First-principles data

With RPBE//r2SCAN+rVV10, we obtain for the etch step *SnF2 + HCl(g) → *SnF2-Cl + H (on 1 O) (HCl splitting its H-Cl bond) on fluorinated rutile-phase SnO2(110) carrying 4.7 on-top F and 4.7 bridging F per nm² (before the step the site Sn has bonds of 2.02, 2.02, 2.03 and 2.03 (to O) and 2.08 and 2.08 Å (to F), 1.29 nm² slab cell) (remark: not checked against measurements; may be too low, as electrons may enter the slab's coarsely sampled conduction band; sensitive to the slab's thickness) a pre-reaction adsorption energy (negative = favorable) of 0.06 eV.
Calculations on the etch step (*Ge)Si(OH)3 + HF(g) → *GeH + SiF(OH)3(g) (HF breaking the last Si-Ge back bond) on (111) surface of germanium with every outermost atom terminated by a single hydrogen atom (1.25 nm² surface cell) with HSE06-D3(BJ)//r2SCAN+rVV10 (remark: not checked against measurements) yield a pre-reaction adsorption energy (negative = favorable) of -0.49 eV, a net energy change from isolated reactants to isolated products of -0.89 eV, a ΔE (separated reactants → adsorbed products) of -1.20 eV and an E_des of the gaseous product of 0.30 eV.
Calculations on the ligand transfer F* + Al(CH3)3 → CH3* + AlF(CH3)2, which hands CH3 to a top Hf atom (originally bonded to 6 F) on a-HfOF2 (1.39 nm² surface cell) with ωB97M-V//r2SCAN+rVV10 (remark: not checked against measurements; one site of one small amorphous model) yield a pre-reaction adsorption energy, negative for a bound state of -1.47 eV, an energy of reaction between the separated reactants and the separated products of 0.19 eV, a ΔE_rxn (separated reactants → adsorbed products, before desorption) of -1.81 eV and an E_des(product) of 2.00 eV.
Calculations on the reaction Ta-N-H* + BCl3 → Ta-N-BCl2* + HCl (next cycle's ligand exchange; following N-H* + TaCl5 → N-TaCl4* + HCl and then N-TaCl4* + NH3 → N-TaCl3(NH2)* + HCl and then N-TaCl3(NH2)* + NH3 → N-TaCl2(NH2)2* + HCl and then N-TaCl2(NH2)2* + NH3 → N-TaCl(NH2)3* + HCl and then N-TaCl(NH2)3* + NH3 → N-Ta(NH2)4* + HCl; the grafted Ta is bonded to one NH of the surface) on β-Si3N4(0001) slab with 6.0 NH2 and 6.0 NH surface sites per nm² (1.50 nm² supercell) with HSE06-D3(BJ)//r2SCAN+rVV10 with a ωB97M-V cluster correction (remark: not checked against measurements) yield an adsorption energy prior to reaction (negative values indicate binding) of -2.20 eV, a net energy change from isolated reactants to isolated products of -0.67 eV, an energy of the adsorbed products relative to the separated reactants, prior to desorption of -1.86 eV and a ΔE_des (gaseous product) of 1.19 eV.
Calculations on the reaction O-H* + Ti(OtBu)4 → O-Ti(OtBu)3* + tBuOH (first ligand exchange) on hydroxylated TiO2 (anatase) (001), 4.7 terminal OH/nm^2 (1.28 nm² surface cell) with r2SCAN+rVV10 (remark: not checked against measurements; crowded by its periodic images) yield an adsorption energy prior to reaction, negative for binding of -1.33 eV.
With rev-vdW-DF2//r2SCAN+rVV10, we obtain for the reaction O-Mn(EtCp)* + N2H4 → O-Mn(NHNH2)* + EtCpH (co-reactant's ligand exchange; following O-H* + Mn(EtCp)2 → O-Mn(EtCp)* + EtCpH; the grafted Mn is bonded to one O and one OH of the surface) on hydroxylated α-cristobalite SiO2(101) with 4.9 single silanols per nm² (1.63 nm² surface cell) (remark: not checked against measurements) an adsorption energy prior to reaction, negative for binding of -0.84 eV, an E(separated products) − E(separated reactants) of 0.63 eV, a ΔE_rxn from the separated reactants to the adsorbed products, prior to desorption of -0.20 eV and an energy required to desorb the gaseous product of 0.82 eV.
Calculations on the reaction OH* + EtOH → OEt* + H2O (surface group's replacement) on bixbyite-structure In2O3(111) surface hydroxylated with 3.4 bridge-bonded OH per nm² (1.78 nm² surface cell) with RPBE//r2SCAN+rVV10 (remark: not checked against measurements) yield an adsorption energy prior to reaction, negative for binding of -0.36 eV, an E(separated products) − E(separated reactants) of 0.22 eV, a ΔE_rxn from the separated reactants to the adsorbed products, prior to desorption of -0.19 eV and an energy required to desorb the gaseous product of 0.41 eV.
With RPBE//r2SCAN+rVV10, we obtain for the reaction TiCl4 → TiCl3* + Cl* (dissociative adsorption) on pristine MgO(100) surface (1.41 nm² surface cell) (remark: not checked against measurements) an adsorption energy prior to reaction, negative for binding of -0.70 eV and a product energy referenced to the separated reactants, at the energetically preferred site found of 0.91 eV.